Calculated properties

Cu–I bond cleavage in adsorbed CuI, leaving Cu* and I*, on θ-CuAl2(001) with Al termination | harmonic transition-state theory on optB88-vdW//rev-vdW-DF2 (remark: the same calculation in rev-vdW-DF2 missed its lab check on barriers; the saddle has no imaginary mode on a rigid slab; the surface itself rearranges) | log10 k_fwd (s⁻¹) at 200 °C 9.0 | log10 k_fwd (s⁻¹) at 300 °C 9.5 | log10 k_fwd (s⁻¹) at 400 °C 9.9 | log10 of the reactive sticking coefficient at 300 °C 0.0
HF2⁻-induced splitting of the Ta–N bond in the oxidized tantalum nitride surface model TaO(OH)2-NHTaO(OH)2 under aqueous conditions, 3 added explicit waters, c(etchant) = 1 mol/L, via initial addition of the new group to the metal | ωB97M-V/C-PCM//B3LYP-D4 (remark: this method missed its lab check; includes the metal's uptake of water; the metal may hold too few waters; forms with a further bridge, which can be much lower, were left out) | relative Gibbs energy of the pre-reactive complex (25 °C, separated reactants as zero) -128.9 kJ/mol | Gibbs free energy of the first transition state (Ta-F bond formation and H transfer) relative to the separated reactants at 25 °C -82.2 kJ/mol | Gibbs free energy of the intermediate (bond intact, new non-water ligand on the metal) relative to the separated reactants at 25 °C -194.0 kJ/mol | ΔG_TS2 (Ta-N breaking + H transfer, T = 25 °C, relative to the free reactants) -136.3 kJ/mol | product-complex free energy at 25 °C, referenced to the free reactants -237.6 kJ/mol
O_i near the a-Al2O3/a-InGaZn4O7 interface, 7.0 Å into the amorphous InGaZn4O7 from interface 2, bonded to 1 In + 3 Zn at charge +2, bonded to 1 Ga + 2 In + 1 Zn at charge -2 | DFT-HSE06 (remark: one site in one model; the glass itself may hold the carrier; the defect moves or rebonds away from this site; this method missed its lab check; includes rebonding) | ΔQ (+2/+1) 9.8 amu^½ Å
Ta(CH3)2(ads) → Ta(CH2)(CH3)(ads) + H(ads) on Si-terminated TaSi2(10-12) | r2SCAN+rVV10//rev-vdW-DF2 (remark: this method puts whole depositions too far uphill) | ΔE_rxn (species adsorbed separately) -0.56 eV